| Crystal | Space group | Case | Method | Remark | Average electron effective mass [m_e] |
|---|---|---|---|---|---|
| cytosine monohydrate (C4H7N3O2) | - | - | LDA | doubtful | 7.78 |
| tetragonal K2AlH5 | P4/mmm, no. 123 | - | vdW-DF-cx | - | 0.46 |
| tetragonal SnHgZn2S4 | I-42m, no. 121 | - | PBEsol | doubtful: two programs disagree under PBEsol | 0.60 |
| tetragonal CaPb2S3 | I4/mmm, no. 139 | - | LDA | - | 0.28 |
| C3H6N8 | P-1 | +1% biaxial strain in the (001) plane | HSE06+D3(BJ) | - | 3.94 |
| triclinic ordered MoOI0.5Cl3.5 | P1, no. 1 | +1.5% (100) biaxial strain, out-of-plane dimension fixed | r2SCAN+rVV10 | - | 1.57 |
| monoclinic C5H5BO4 | P2_1/c, no. 14 | biaxial ε∥ = +1.2%, (001) plane | HSE06+D3(BJ) | - | 6.18 |
| rhombohedral Cu2NbVO6 | R3, no. 146 | -4.5% axial strain along [0001] at fixed cross-section | PBEsol | doubtful | 1.78 |
| Sc6WO12 | R-3 | at 4.5 GPa | r2SCAN | doubtful | 4.53 |
| orthorhombic Nb2SbO7F | Cmmm, no. 65 | - | LDA | - | 0.33 |
| trigonal UBi2O6 | P-3m1, no. 164 | +3% (0001) biaxial strain, out-of-plane dimension fixed | HISS | - | 3.70 |
| rhombohedral Al6GaP4As3 | R3m, no. 160 | biaxial ε∥ = -1.6%, (0001) plane | PBEsol | - | 0.32 |
| AlGaS2Se | Cmc21 | - | rev-vdW-DF2 | - | 0.41 |
| monoclinic ZnSnGeO5 | C2/c, no. 15 | - | r2SCAN | - | 0.28 |
| CuScSe2 | P3m1 | - | HSEsol | - | 0.68 |
| triclinic C4H12I4N2 | P-1, no. 2 | - | HSE06+D3 | - | 1.40 |
| XeBr2 | I4/mmm | - | LDA | doubtful | 0.37 |
| hexagonal CsSrCO3F | P-6m2, no. 187 | biaxial ε∥ = -2%, (11-20) plane | LDA | - | 0.49 |
| tetragonal Ca2ScSbO6 | P4/mmm, no. 123 | - | PBEsol | - | 0.36 |
| monoclinic C6H2F4O2 | P2_1/c, no. 14 | - | r2SCAN+rVV10 | - | 0.60 |
| cubic CsKNaYCl6 | F-43m, no. 216 | - | TPSS | - | 1.55 |
| wolframite NiWO4 | - | - | PBEsol | - | 0.84 |
| tetragonal La5KS8 | I-4, no. 82 | - | PBEsol | - | 0.69 |
| Bi4Ta2O11 | P-1 | - | r2SCAN | doubtful: two programs disagree under PBEsol | 2.20 |